- SiCH3 adspecies on the Si termination of Mo5Si3(110): rev-vdW-DF2 (remark: this method missed its lab check) formation energy (against CH4(g), SiH4(g) and H2(g)) -0.46 eV
- hydroxylated monoclinic HfO2(001), with 7.6 bridging OH per nm², then modified (OH replaced by F: 0.9 per nm²), recoil ejection of F from the surface, kick along the outward normal to the F atom, which has 2 F-Hf bonds to the surface and lies 0.60 Å below the highest atom, 1.06 nm² cell at 0 K: r2SCAN molecular dynamics (remark: not checked against measurements; the fragment may still share charge with the slab where its flight was stopped; from the kinematics of one elastic head-on hit from behind, so not a sputtering threshold) minimum He ion energy to give the threshold recoil 15.7 eV, minimum Ne ion energy to give the threshold recoil 9.04 eV, minimum Ar ion energy to give the threshold recoil 10.3 eV, minimum Kr ion energy to give the threshold recoil 15.0 eV, minimum Xe ion energy to give the threshold recoil 20.4 eV, minimum electron energy to give the threshold recoil 73.0 keV
- amorphous multicomponent oxide with In, Ga and Zn cations in a mole ratio of 2:1:3, In atom (bonded to 6 O; 3.64 Å from the defect) at interstitial H (charge +1; as a hydroxyl; nearest metals In at 2.6 Å, Ga at 2.6 Å, In at 2.7 Å, In at 3.1 Å and In at 3.2 Å): HSE06 on r2SCAN geometries (remark: such values missed their lab check, which had only other elements; a learned potential made the glass; includes a lasting rearrangement of the glass) quadrupole coupling C_Q of ¹¹⁵In 230 MHz
- Mo_Al substitution at the CSL Σ3 (112)[1$\bar{1}$0] symmetric tilt boundary in Al$_{3}$Sc with the L1_2 structure, solute swapped for an Al atom 3.4 Å from the plane of the boundary, one per 1.64 nm² of boundary area: r2SCAN (remark: not checked against measurements) segregation energy from a substitutional site in bulk Al3Sc (negative if bound) 0.10 eV
- the reactant complex of the gas-phase ligand exchange AlHCl2 + BH3 → AlH2Cl + BH2Cl, singlet: ωB97X-D3(BJ) B-Cl distance (bond that the reaction forms) 3.62 Å, B-Cl Mayer bond order (bond that the reaction forms) 0.00
- Zn4SeS3 (P-43m), Bi on S's site, an ordered alloy: r2SCAN (remark: the spin is unsure; this charge state isn't settled) local moment on the Bi atom (charge +1, in its PAW sphere) 0.85 μB, local moment on the Bi atom (charge 0, in its PAW sphere) 0.42 μB
- amorphous In-Zn oxide (In:Zn = 5:1), O atom (bonded to 4 In; 3.99 Å from the defect) at interstitial H (charge +1; as a hydroxyl; nearest metals Zn at 2.4 Å, In at 2.6 Å, Zn at 2.7 Å, In at 2.7 Å and In at 2.8 Å): r2SCAN (remark: such values missed their lab check; a learned potential made the glass; the sign means little, as η is near 1) quadrupole coupling C_Q of ¹⁷O 1.72 MHz, field-gradient asymmetry η 0.99
- aniline adsorbed on bare zinc-blende ZnS(110), coverage 0.82 per nm², intact: r2SCAN+rVV10 net Bader charge on the adsorbate 0.11 e, vacuum level shift on adsorption -0.87 eV
- bilayer of HfSSe (S-Hf-Se from the bottom) sliding from AbC AbC to AbC BcA stacking, stacking written from the bottom layer up, anion sites capitalized: r2SCAN+rVV10 (remark: not checked against measurements) sliding barrier (out of AbC BcA stacking) 4.70 meV per unit cell, peak interlayer shear stress (out of AbC AbC stacking) 423 MPa
- wurtzite aluminum nitride (P6$_{3}$mc, No. 186), P on the Al site (P$_{Al}$), charge state 0, C_3v symmetry: PBEsol at r2SCAN's lattice mean distance from P to 3 N neighbours (for the defect's P) 1.778 Å
- unsupported 8-cation-layer (101) slab cleaved from ferroelectric o-Hf$_{0.5}$Zr$_{0.5}$O$_{2}$ (Pca21), c is the polar axis, cation planes alternate between Hf and Zr, in-plane strain -3% (biaxial), nothing adsorbed: one-shot HSE06 on r2SCAN+rVV10 orbitals and geometries (remark: not checked against measurements; includes the effect of the field from its faces' net charge; it may have no barrier to the lower form; only metastable) excess energy per surface area (mean of both faces, relative to the equally strained crystal) 1.848 J/m², energy relative to the bulk monoclinic (P21/c) phase without strain 643.8 meV per cation
- N_O defect in a-In-Zn-O (In/Zn = 1/5), site: O, original bond lengths: O–Zn 2.08 and 2.08 Å, O–In 2.20 and 2.31 Å: HSE06 (remark: a learned potential made the glass; not checked against measurements, and a related check on crystals missed; a single hole may be bound too weakly; one site in one model; includes a lasting rearrangement of the glass) transition level below conduction band (+1/0) 0.37 eV, transition level above valence band (+1/0) 1.72 eV
- Si(110) with a single hydrogen atom chemisorbed on each first-layer silicon atom, etch step (*Si)(*SiH)Si(OH)2 + H2O(g) + NH3(g) → (*Si)Si(OH)3 + *SiH2 + NH3(g) (H2O breaking the Si-Si chain bond, with NH3 as the proton's relay; once the site has reacted with 1 H2O), 1.25 nm² slab model: r2SCAN+rVV10 zero-point correction to the co-adsorption energy of both molecules before reaction 0.16 eV
- corundum (alumina), Cl–Cl complex (Cl$_{O}$–Cl$_{O}$), charge +1, spin 1/2, about C1 symmetry, nucleus: O with 4 Al at 1.84 to 1.97 Å, 2.6 Å from the atom with the most spin: HSE06 (remark: this charge is never the stable one) isotropic ¹⁷O hyperfine coupling a -130 MHz, axial ¹⁷O hyperfine coupling b (A∥ = a + 2b) -12.3 MHz, quadrupole coupling eQVzz/h of ¹⁷O 2.13 MHz, field-gradient asymmetry η 0.47, net spin on the atom (in its Voronoi cell) 0.099 electrons, net s spin on the atom (in its PAW sphere) 0.014 electrons
- gaseous MnCp(OH), name: (cyclopentadienyl)(hydroxo)manganese: binary-encounter-Bethe (BEB) theory on G0W0 levels//ωB97X-D3(BJ) (remark: not checked against measurements) total electron-impact ionization cross section at 70 eV 17.5 Å², total electron-impact ionization cross section at 100 eV 17.4 Å², total electron-impact ionization cross section at 200 eV 14.3 Å², total electron-impact ionization cross section at 500 eV 8.73 Å², total electron-impact ionization cross section at 1000 eV 5.39 Å²
- amorphous SiOCN containing 11 atomic percent hydrogen (modeled as Si$_{40}$O$_{40}$N$_{18}$C$_{10}$H$_{14}$), reaction Si-N + CH3OH → Si-OCH3 + H-N of one molecule with one Si-N bond, for a single 1.72 Å bond selected for its low transition-state energy, attacked Si coordinated by 1 O and 3 N, leaving N by 1 H and 2 Si at 116° and 116° to that bond: r2SCAN+rVV10 (remark: this method missed its lab check on reaction energies; the glass is a bond-switching model; the attacked bond doesn't fully break) free energy of reaction (each gas at 1 bar, 25 °C) -0.07 eV, free energy of reaction (each gas at 1 bar, 400 °C) 0.59 eV, free energy of reaction (each gas at 1 bar, 900 °C) 1.44 eV
- hafnium silicate (I4$_{1}$/amd, No. 141), P–La complex (P$_{Si}$–La$_{Hf}$), charge +1, spin 1/2, about C2v symmetry, nucleus: P with 4 O at 1.53 to 1.54 Å, part of the defect, 5.31 Å from the atom with the most spin: r2SCAN on HSE06 geometries (remark: not a gapped ground state in this method; the isotropic part lacks core polarization) isotropic ³¹P hyperfine coupling a -0.46 MHz, axial ³¹P hyperfine coupling b (A∥ = a + 2b) -0.14 MHz
- the reaction Rh(Cp)* → Rh(cyclo[CCHCHCHCH])* + H* on Al/Rh-terminated RhAl(110) precovered with 4.9 AlCl per nm², 1.01 nm² cell: harmonic transition-state theory on r2SCAN+rVV10//rev-vdW-DF2 (remark: the same calculation in rev-vdW-DF2 missed its lab check on clean surfaces' barriers; an adsorbed state may be short-lived) log10 of the forward rate constant in s⁻¹ (200 °C) -3.1, log10 of the forward rate constant in s⁻¹ (300 °C) -0.3, log10 of the forward rate constant in s⁻¹ (400 °C) 1.7, log10 of the backward rate constant in s⁻¹ (300 °C, per site at unit coverages) 5.2
- the reaction Ru(CO)5* + O* → Ru(CO)4* + CO2* on Ru(0001): harmonic transition-state theory on rev-vdW-DF2 (remark: this method missed its lab check on barriers; a ligand is bound by another atom than usual; the barrier may be far too high, as the path may not begin at the reactant's lowest pose; the path's real top is probably higher; only an estimate, as no saddle converged) log10 of the forward rate constant in s⁻¹ (200 °C, per site at unit coverages) -4.0, log10 of the forward rate constant in s⁻¹ (300 °C, per site at unit coverages) -1.2, log10 of the forward rate constant in s⁻¹ (400 °C, per site at unit coverages) 0.8, log10 of the backward rate constant in s⁻¹ (300 °C, per site at unit coverages) 9.2
- anatase-type TiO$_{2}$ with Ti-site co-doping by 1 La and 1 V per 16 formula units, lowest-energy config. found, stress σ = 0, s.g. P1, ideal anatase axes a ≤ b: r2SCAN+rVV10 (remark: not checked against measurements) lattice constant a 3.782 Å, lattice constant b 3.785 Å, lattice constant c 9.872 Å, volume per formula unit 35.32 Å³, largest deviation of a cell angle from 90° 0.3 degrees
- water attack facilitated by H$_{3}$PO$_{4}$(aq) on the SiN_x model cluster Si(NH$_{2}$)$_{3}$-NHSiH$_{3}$ with rupture of the Si–N bond, associative alternative to the lowest reaction path identified, at 1 M etchant with 3 more explicit waters: PBE0-D3(BJ)/SMD//B3LYP-D4 (remark: this method missed its lab check; ωB97M-V's Si-N barriers are far below those from measured etch rates) Gibbs energy barrier at 25 °C (largest rise from the reactants or any minimum reached first) 37.8 kJ/mol
- aqueous species GeOF$_{2}$²⁻, three-coordinate pyramidal, singlet: B3LYP-D4/C-PCM with no outer waters bond length from Ge to F 1.970 Å, bond length from Ge to oxo 1.763 Å
- Zn$_{3}$MgSe$_{4}$ (P$\bar{4}$3m, No. 215), P on the Mg site (P$_{Mg}$), ordered alloy: r2SCAN with HSE06 band edges (remark: a charge may not be stable; the host's gap may be too narrow) transition level above valence band (+2/+1) 0.60 eV, transition level below conduction band (+2/+1) 2.03 eV
- Si–H bond cleavage in SiH(SiH$_{3}$)F-H (Si cluster model) by H2O in aqueous solution, model with 3 extra explicit waters, reacting associatively in pure water: PBE0-D3(BJ)/SMD//B3LYP-D4 (remark: this method missed its lab check; in ωB97M-V/SMD it lies below a neighboring minimum, so is no barrier from that side) Gibbs energy of the first transition state relative to the separated reactants (Si-O forms and 2 H transfers, 25 °C) 57.2 kJ/mol